First-principles data

Meep, on r²SCAN predicts that NiAs-type nickel bismuthide (P6₃/mmc) has a WGP extinction ratio at 248 nm of 22.4 dB and a 248 nm transmittance as a wire-grid polarizer of 48 %.
Boltzmann equation in r²SCAN+U gives CaCu3O4 (Pm-3n) (remark: without scattering by spins) a lattice thermal conductivity anisotropy κ_max/κ_min at 300 K (r2SCAN+U, BTE) of 1.00, a lattice thermal conductivity along the least conductive direction at 300 K (BTE, r2SCAN+U) of 17.40 W/mK and an average κ_lat (r2SCAN+U, 300 K) of 17.4 W/mK.
DFT-r2SCAN predicts that Sr2ZnS3 (Pnma) has a r2SCAN-calculated ε_inf of 4.89.
HSE06+D3 gives trigonal MoSeTe (P-3m1) a calculated smallest direct band-gap energy Eg,dir of 1.81 eV, a mass per unit volume of 8.04 g/cm^3 and a decomposition energy (negative if stable) of 29 meV per atom.
DFT-r2SCAN predicts that monoclinic Cu₂GeSeTe₂ (Cc) has a bulk modulus of 58 GPa.
r²SCAN+rVV10 gives GeSb4S4 (P-3m1) a volume per atom of 25.2 Å³ per atom.
Boltzmann equation in r²SCAN predicts that orthorhombic CuGaSeTe (Pmm2) (temperature: 300) has a r2SCAN average phonon linewidth-to-frequency ratio at 300 K of 1.5 %.
HSEsol predicts that monoclinic GaGe₂LiSe₆ (Cc) (remark: without LO-TO splitting) has a highest optical phonon frequency at Γ of 334 cm-1.